DFT results

| Crystal | System | Theory | Remark | Result |
|---|---|---|---|---|
| a 4-atom Ta cluster on Ti(0001) | lowest form found, unreacted with the surface | r²SCAN+rVV10 | this method missed its lab check; the slab's magnetism may be an artefact | −E_form per atom of the adsorbed cluster, relative to isolated adatoms (positive = stable) 1.13 eV; binding energy of one atom to the rest of the adsorbed cluster, relative to an isolated adatom (positive if bound) 1.38 eV; energy per atom above the bulk-metal reference 1.23 eV; mean adsorption energy per atom relative to free atoms (positive = exothermic) 7.08 eV; fragmentation energy into adsorbed clusters of 2 and 2 atoms 2.81 eV |
| amorphous SiO2 with 4.1×10¹⁴ OH/cm² | reaction O-H* + Ru(dmpd)2 → O-Ru(dmpd)* + Hdmpd (Ru(dmpd)2 = bis(2,4-dimethylpentadienyl)ruthenium) at a full inhibitor layer of (dimethylamino)trimethylsilane (bound by SiMe3(NMe2) + H* → SiC3H9* + C2H7N; 2.8 per nm²), lateral cell area: 1.45 nm² | HSE06-D3(BJ)//r²SCAN+rVV10 | not checked against measurements; from a constrained structure, not a true saddle; one patch of a glass that a learned potential made; the slab has a lower form | transition-state energy relative to the separated reactants 2.81 eV; activation barrier from the adsorbed state 3.46 eV; ETS(inhibited) − ETS(uninhibited), each at its best site 2.63 eV |